With r²SCAN, we obtain for Ag5Mg4Sc (P4/mmm, No. 123) a ⟨V_Bader⟩(Sc) of 11.9 Å3, a ⟨V_Bader⟩(Mg) of 6.4 Å3 and a ⟨V_Bader⟩(Ag) of 29.4 Å3.

Calculations on In4Ni2Tb5 (Pbam, No. 55) with r²SCAN yield a ⟨V_Bader⟩(Tb) of 19.0 Å3, a ⟨V_Bader⟩(Ni) of 20.6 Å3 and a ⟨V_Bader⟩(In) of 30.1 Å3.

Calculations on Ca5CuGa4 (P4/mmm) with r²SCAN yield a ⟨V_Bader⟩(Ca) of 14.8 Å3, a ⟨V_Bader⟩(Cu) of 30.6 Å3 and a ⟨V_Bader⟩(Ga) of 33.5 Å3.

Calculations on Au15Ca2In2 (R-3m, No. 166) with r²SCAN yield a ⟨V_Bader⟩(Ca) of 14.6 Å3, a ⟨V_Bader⟩(Au) of 20.8 Å3 and a ⟨V_Bader⟩(In) of 20.4 Å3.

With r²SCAN, we obtain for WFe3Pd12 (P4/mmm) a ⟨V_Bader⟩(W) of 13.6 Å3, a ⟨V_Bader⟩(Fe) of 11.0 Å3 and a ⟨V_Bader⟩(Pd) of 15.5 Å3.

Calculations on SnWO4 (P21/c) with r²SCAN yield a ⟨V_Bader⟩(Sn) of 20.9 Å3, a ⟨V_Bader⟩(W) of 9.1 Å3 and a ⟨V_Bader⟩(O) of 14.4 Å3.

Calculations on KMoNbO6 (P3, No. 143) with r²SCAN yield a ⟨V_Bader⟩(K) of 20.5 Å3, a ⟨V_Bader⟩(Nb) of 9.6 Å3, a ⟨V_Bader⟩(Mo) of 8.9 Å3 and a ⟨V_Bader⟩(O) of 16.6 Å3.

With r²SCAN, we obtain for Au4Cu2Ni (I4/mmm, No. 139) a ⟨V_Bader⟩(Ni) of 10.8 Å3, a ⟨V_Bader⟩(Cu) of 11.1 Å3 and a ⟨V_Bader⟩(Au) of 19.3 Å3.

With r²SCAN, we obtain for Zr3Ru4Sn (R-3m) a ⟨V_Bader⟩(Zr) of 12.6 Å3, a ⟨V_Bader⟩(Ru) of 20.2 Å3 and a ⟨V_Bader⟩(Sn) of 17.5 Å3.

Calculations on Ca2O4Pu (Pbam, No. 55) with r²SCAN+U yield a ⟨V_Bader⟩(Ca) of 12.1 Å3, a ⟨V_Bader⟩(Pu) of 16.0 Å3 and a ⟨V_Bader⟩(O) of 15.0 Å3.

With r²SCAN, we obtain for Sr3Zn4Ga4 (Immm) a ⟨V_Bader⟩(Sr) of 19.9 Å3, a ⟨V_Bader⟩(Zn) of 21.8 Å3 and a ⟨V_Bader⟩(Ga) of 26.0 Å3.

With r²SCAN, we obtain for FePd8In2 (Immm) a ⟨V_Bader⟩(Fe) of 11.0 Å3, a ⟨V_Bader⟩(Pd) of 17.1 Å3 and a ⟨V_Bader⟩(In) of 16.1 Å3.

With r²SCAN, we obtain for As2CuMn2O2Sr2 (I-4m2, No. 119) a ⟨V_Bader⟩(Sr) of 16.8 Å3, a ⟨V_Bader⟩(Mn) of 11.9 Å3, a ⟨V_Bader⟩(Cu) of 14.6 Å3, a ⟨V_Bader⟩(As) of 27.3 Å3 and a ⟨V_Bader⟩(O) of 13.3 Å3.

Calculations on MgBr2·9H2O (C2/c, No. 15) with r²SCAN+rVV10 yield a ⟨V_Bader⟩(Mg) of 4.5 Å3, a ⟨V_Bader⟩(O) of 18.4 Å3, a ⟨V_Bader⟩(H) of 2.1 Å3 and a ⟨V_Bader⟩(Br) of 41.6 Å3.

Calculations on BaAuGa2Sn (Imm2) with r²SCAN yield a ⟨V_Bader⟩(Ba) of 26.5 Å3, a ⟨V_Bader⟩(Au) of 28.0 Å3, a ⟨V_Bader⟩(Ga) of 21.0 Å3 and a ⟨V_Bader⟩(Sn) of 25.9 Å3.

Calculations on AlCd3Pt4 (P4/mmm, No. 123) with r²SCAN yield a ⟨V_Bader⟩(Pt) of 20.5 Å3, a ⟨V_Bader⟩(Cd) of 14.7 Å3 and a ⟨V_Bader⟩(Al) of 4.5 Å3.